DFT results

Crystal  System  Method  Remark  Effective correlation energy U for defect charge q = 0 [eV]
near-interface C_Si in SiO₂/4H-SiC (polar faces)  5.2 Å inside the a-SiO₂ layer, measured from interface 2 with the C-face (0001̄) of 4H-SiC, site bonded to 4 O atoms  TASK  one site in one model; the same calculation in HSE06 missed its lab check  5.39